Computed values

| formula | space group | system | theory | remark | result |
|---|---|---|---|---|---|
| rhombohedral Li2OsCl6 | R-3 | - | LDA | - | N(E) within ~0.2 eV of E_F 0.617 states/eV per atom; spin polarisation near the Fermi level -93.98 %; highest spin magnetic moment among all atomic sites 1.378 Bohr magnetons |
| cubic PtCu3 | Pm-3m | nickel substituting for platinum (Ni_Pt), on 1 of 8 sublattice sites | r2SCAN+SOC | - | N(E) within ~0.4 eV of E_F 0.519 states/eV per atom |
| Heusler VRu2Ga | - | manganese substituting for ruthenium (Mn_Ru), on 1 of 16 sublattice sites | r2SCAN | - | lattice parameter a 5.961 Å; ⟨d⟩ from the doped site to its 8 NNs 2.535 Å; atomic volume change ΔΩ/Ω_0 -0.623 % |
| CsRbGd2Se4 | P2/m | - | r2SCAN | - | net spin moment 1.75 μB per atom |
| L21 TiPd2Al | - | (110) surface plane, d_slab = 15.3 Å | r2SCAN+SOC | - | electron work function 4.31 eV |
| hexagonal Mg3Pd | P63/mmc | (11-20) surface plane, d_slab = 4.6 Å | SevenNet-0 (machine-learned potential) | - | specific surface energy 0.67 J/m^2 |
| hexagonal LaAg3Zn2 | P63/mmc | - | HSE06 | doubtful: it includes the strain energy of another functional's geometry | E_form -0.22 eV/atom |
| rhombohedral HfZrSnSe6 | R3 | 2D form, 1 layer thick | r2SCAN+rVV10 | - | energy of cleavage 0.28 J/m^2 |
| tetragonal TaRh4Al5 | P4/mmm | (110) surface plane, d_slab = 6.2 Å | SG4 | doubtful: it includes the strain energy of another functional's geometry | specific surface energy 2.28 J/m^2 |
| zinc-blende cadmium sulfide | - | nickel substituting for cadmium (Ni_Cd), on 1 of 16 sublattice sites | OFR2 | - | total spin moment per cell 1.999 Bohr magnetons; highest spin magnetic moment among all atomic sites 1.282 Bohr magnetons |
| Y2AuAg3 | P4mm | - | r2SCAN | - | N(E) within ~0.4 eV of E_F 0.342 states/eV per atom |
| tetragonal SrCuPtGe2 | I-4m2 | bismuth substituting for germanium (Bi_Ge), on 1 of 10 sublattice sites | r2SCAN | - | ΔE_sub 0.08 eV |